Computed values

## oxygen vacancy with incorporated sulfur near the interface of amorphous SiO2 on amorphous InGaZnO4, model 2, 5.7 Å into the amorphous SiO2 from interface 1
DFT (r2SCAN) results
remark: one site in one model; not checked against measurements
E_bind of S (isolated-atom reference, positive = stable against loss of the atom), same charge 0 with and without the atom: 3.78 eV
Eb(S) at EF = EV of a-InGaZnO4 (vs. free S atom, Eb > 0 means bound): 2.21 eV
detachment energy of sulfur as a free atom when the Fermi level lies at midgap of amorphous InGaZnO4: 3.72 eV
binding energy of S relative to a free S atom (positive if bound), Fermi level at the CBM of amorphous InGaZnO4: 3.78 eV

## oxygen vacancy with incorporated sulfur near the interface between amorphous Al2O3 and the amorphous InGaZnO4 beneath it, 2.0 Å into the amorphous Al2O3 from interface 1
hybrid DFT (HSE06) results
remark: one site in one model; a lower structure may be missing; not checked against measurements
E_bind of S (isolated-atom reference, positive = stable against loss of the atom), same charge +2 with and without the atom: 2.53 eV
Eb(S) at EF = EV of a-InGaZnO4 (vs. free S atom, Eb > 0 means bound): 2.53 eV
detachment energy of sulfur as a free atom when the Fermi level lies at midgap of amorphous InGaZnO4: 2.53 eV
binding energy of S relative to a free S atom (positive if bound), Fermi level at the CBM of amorphous InGaZnO4: 3.51 eV